We ran SCAN+rVV10 on the (311) surface of beta1-trinickel silicide (7.3 Å film) (remark: doubtful: it includes the strain energy of another functional's geometry) and found that its surface energy is 2.89 J/m². We ran r2SCAN on the (110) surface of ZrIrNiAl (F-43m, cubic) (8.8 Å film) and found that its surface energy is 1.73 J/m². We ran r²SCAN+SOC on the (010) surface of La3Pd3Ge (Imm2) (8.6 Å film) (remark: doubtful: it includes the strain energy of another functional's geometry) and found that its surface energy is 1.09 J/m². We ran AM05 on the (10-10) surface of Ti6Bi2P (P-62m) (18.8 Å film) (remark: doubtful: it includes the strain energy of another functional's geometry) and found that its surface energy is 1.25 J/m². We ran PBEsol on the (110) surface of Sc3CoCu2 (P4/mmm) (8.9 Å film) and found that its surface energy is 1.46 J/m². We ran PET-OMAD-S (machine-learned potential) on the (010) surface of NiAs-type IrSn (P63/mmc, hexagonal) (10.3 Å film) and found that its surface energy is 1.26 J/m². When the (110) surface of MgTiAuAg (F-43m) (6.8 Å film) is calculated with EAM (force field), the surface energy is 0.89 J/m². When the (110) surface of half-Heusler GdPdBi (11.8 Å film) is calculated with r2SCAN, the surface energy is 1.10 J/m². When the (100) surface of Nb2Ni (I4/mcm, tetragonal) (9.2 Å film) is calculated with SevenNet-0 (machine-learned potential), the surface energy is 2.26 J/m². We ran HISS on the (110) surface of Sr4Mg3Ag (P4/mmm, tetragonal) (14.3 Å film) (remark: doubtful: it includes the strain energy of another functional's geometry) and found that its surface energy is 0.49 J/m². We ran SevenNet-l3i5 (machine-learned potential) on the (110) surface of Ta2Co2AlSb (I-42d, tetragonal) (6.1 Å film) and found that its surface energy is 1.71 J/m². We ran r2SCAN on the (11-20) surface of PdAuCuSn2 (P3m1, trigonal) (6.6 Å film) and found that its surface energy is 0.76 J/m².